First-principles data

Mn atom replacing Si at the coincident-lattice interface between tetragonal MoSi2(110) and the O-terminated (0001) face of α-quartz SiO2, one solute atom per 1.59 nm², matched at 9:7 surface cells, rotated by 19°, SiO2 strained by 4.4% and 4%
functional: DFT-PBEsol
remark: the same calculation in r2SCAN missed its lab check; an idealized interface, with no sites tried inside the SiO2; the partner has distorted; the fracture surfaces are metastable; a lower, rearranged form isn't counted; the conductor would break within itself first; the bare oxygen-rich face may have a lower form
Rice-Wang change in the work of separation per solute atom (negative if embrittling) (solute on the MoSi2 fracture surface): -0.15 eV